Computed values

Calculations on Cu(V) Σ11 (113)/[1-10] symmetric tilt grain boundary, fcc Cu host with V at the boundary (most stable site, solute coverage of 1 atom per 0.85 nm²) with r²SCAN yield a shortest V-Cu distance from the solute of 2.56 Å, a Bader charge of the V solute of 1.02 e, a Hirshfeld magnetic moment of the V solute of 2.17 μB and a Voronoi volume of the V solute of 12.7 Å³.